| compound | space group | theory | gravimetric O2 uptake in the first step [%] |
|---|---|---|---|
| Rb6As2Te7 | P-1, No. 2 | r²SCAN+rVV10 | 2.5 |